Within r²SCAN molecular dynamics, the recoil ejection of Ga from the surface of GaN(0001) with 0.75 ML F (three per four top-layer Ga atoms) (kick along the outward normal to the Ga atom, which has 3 Ga-N and 2 Ga-F bonds to the surface and lies 1.78 Å below the highest atom, 1.05 nm² cell at 0 K, one trajectory after a recoil of 15.05 eV) is found to have a spin moment inside the atomic spheres of the gallium at 71.83 fs of 0.00 μB, a spin moment inside the atomic spheres of the gallium at 82.99 fs of 0.00 μB, a spin moment inside the atomic spheres of the gallium at 97.5 fs of 0.00 μB, a spin moment inside the atomic spheres of the gallium at 113.29 fs of 0.09 μB and a spin moment inside the atomic spheres of the gallium at 126.86 fs of 0.10 μB.